TiMo (space group Cmmm) by r²SCAN (remark: doubtful: it includes the strain energy of another functional's geometry) → energy per atom referenced to the Cmme structure -59.83 meV/atom